DFT results

With PBEsol + Landauer transport, we obtain for Co-decorated Σ7 (213̄0)[0001] STGB of HCP Ru (substituting for Ru, 3.28 solute atoms per nm²) (remark: the same calculation in r2SCAN missed its lab check on pure metals' clean boundaries; what a magnetic solute adds depends strongly on the functional; the functionals differ on the solute's moment; may not be converged) a segregation-induced change in GB specific resistance of 0.015 fΩ m², a resistance-area product of 0.595 fΩ m², an electron reflection coefficient R (mean) of 46.4 % and a conductance per area from the Landauer formula of 0.7807 ×10¹⁵ S/m².
With PBEsol + Landauer transport, we obtain for the O-doped Σ3 (111)[11̄0] coherent twin grain boundary of fcc Cu (interstitial, 3.01 solute atoms per nm²) (remark: the same calculation in r2SCAN missed its lab check on pure metals' clean boundaries) a segregation-induced change in GB specific resistance of 0.394 fΩ m², a resistance-area product of 0.423 fΩ m², an electron reflection coefficient R (mean) of 32.0 % and a conductance per area from the Landauer formula of 0.7575 ×10¹⁵ S/m².
With LAK + Landauer transport, we obtain for Ti impurity at the bcc Mo Σ5 (310)[001] symmetric tilt GB (substituting for Mo, 6.37 solute atoms per nm²) (remark: the same calculation in r2SCAN missed its lab check on pure metals' clean boundaries; the solute hardly binds there; the solute's site lies off the boundary plane; may not be converged) a segregation-induced change in GB specific resistance of 0.302 fΩ m², a resistance-area product of 1.01 fΩ m², an electron reflection coefficient R (mean) of 54.4 % and a conductance per area from the Landauer formula of 0.5407 ×10¹⁵ S/m².
With LAK + Landauer transport, we obtain for Si on the Ni site at the (110) twin boundary in MnP-type NiSi (1.47 solute atoms per nm²) (remark: the same calculation in r2SCAN missed its lab check on pure metals' clean boundaries; may not be converged) a segregation-induced change in GB specific resistance of 0.050 fΩ m², a resistance-area product of 1.24 fΩ m², an electron reflection coefficient R (mean) of 42.6 % and a conductance per area from the Landauer formula of 0.3438 ×10¹⁵ S/m².
With r2SCAN + Landauer transport, we obtain for Σ3 (112)[11̄0] symmetric tilt grain boundary of CsCl-structured NiAl with N in interstitial sites (4.98 solute atoms per nm²) (remark: this method missed its lab check on pure metals' clean boundaries) a segregation-induced change in GB specific resistance of 0.639 fΩ m², a resistance-area product of 0.929 fΩ m², an electron reflection coefficient R (mean) of 49.3 % and a conductance per area from the Landauer formula of 0.5306 ×10¹⁵ S/m².
With r2SCAN + Landauer transport, we obtain for substitutional Ti on Al sites at the Σ5 (210)[001] STGB in L1₂ Al₃Sc (0.89 solute atoms per nm²) (remark: this method missed its lab check on pure metals' clean boundaries; what a magnetic solute adds depends strongly on the functional; the functionals differ on the solute's moment; may not be converged) a segregation-induced change in GB specific resistance of 0.37 fΩ m², a resistance-area product of 1.91 fΩ m², an electron reflection coefficient R (mean) of 52.3 % and a conductance per area from the Landauer formula of 0.2746 ×10¹⁵ S/m².
With PBEsol + Landauer transport, we obtain for O at the asymmetric 31° grain boundary (-5 -3 4)/(-3 2 1) in θ-CuAl2 (lowest arrangement found, 1.81 solute atoms per nm²) (remark: the same calculation in r2SCAN missed its lab check on pure metals' clean boundaries) a segregation-induced change in GB specific resistance of 0.126 fΩ m², a resistance-area product of 1.06 fΩ m², a 1 − T̄ for electrons incident from the (5̄ 3̄ 4) grain (T̄ = mean transmission probability) of 51.7 %, a 1 − T̄ for electrons incident from the (3̄ 2 1) grain (T̄ = mean transmission probability) of 50.1 % and a conductance per area from the Landauer formula of 0.4811 ×10¹⁵ S/m².
Calculations on O_i at the 52.2° Σ75 (3 4̄ 0)/(2 1̄1 10) asymmetric GB in RuAl (CsCl type) (site ranked 1 of 127 from the most stable by a learned potential, 0.75 solute atoms per nm²) with LAK + Landauer transport (remark: the same calculation in r2SCAN missed its lab check on pure metals' clean boundaries) yield a segregation-induced change in GB specific resistance of 0.091 fΩ m², a resistance-area product of 1.50 fΩ m², a 1 − T̄ for electrons incident from the (3 4̄ 0) grain (T̄ = mean transmission probability) of 67.0 %, a 1 − T̄ for electrons incident from the (2 1̄1 10) grain (T̄ = mean transmission probability) of 67.2 % and a conductance per area from the Landauer formula of 0.4460 ×10¹⁵ S/m².
Calculations on the F-doped Σ3 (111)[11̄0] coherent twin grain boundary of fcc Rh (substituting for Rh, 5.33 solute atoms per nm²) with PBEsol + Landauer transport (remark: the same calculation in r2SCAN missed its lab check on pure metals' clean boundaries; may not be converged) yield a segregation-induced change in GB specific resistance of 0.419 fΩ m², a resistance-area product of 0.497 fΩ m², an electron reflection coefficient R (mean) of 52.2 % and a conductance per area from the Landauer formula of 1.050 ×10¹⁵ S/m².
With r2SCAN + Landauer transport, we obtain for silver replacing molybdenum at a (112)[11̄0] symmetrical tilt boundary in C11b MoSi₂ (4.89 solute atoms per nm²) (remark: this method missed its lab check on pure metals' clean boundaries; the solute changed the boundary's structure; may not be converged; sensitive to the cell, as the crystal has few channels) a segregation-induced change in GB specific resistance of 38.4 fΩ m², a resistance-area product of 53.3 fΩ m², an electron reflection coefficient R (mean) of 87.4 % and a conductance per area from the Landauer formula of 0.01641 ×10¹⁵ S/m².
Calculations on S at the (221)[11̄0] Σ9 STGB of fcc Ir (substituting for Ir, 2.25 solute atoms per nm²) with PBEsol+SOC + Landauer transport (remark: the same calculation in r2SCAN missed its lab check on pure metals' clean boundaries; may not be converged) yield a segregation-induced change in GB specific resistance of 0.059 fΩ m², a resistance-area product of 0.730 fΩ m², an electron reflection coefficient R (mean) of 57.8 % and a conductance per area from the Landauer formula of 0.7910 ×10¹⁵ S/m².
With PBEsol+SOC + Landauer transport, we obtain for O at the Σ3 (111)[11̄0] symmetric tilt grain boundary in bcc W (interstitial, 5.75 solute atoms per nm²) (remark: the same calculation in r2SCAN missed its lab check on pure metals' clean boundaries; the functionals differ widely on the added resistance; may not be converged) a segregation-induced change in GB specific resistance of 0.14 fΩ m², a resistance-area product of 1.58 fΩ m², an electron reflection coefficient R (mean) of 55.6 % and a conductance per area from the Landauer formula of 0.3516 ×10¹⁵ S/m².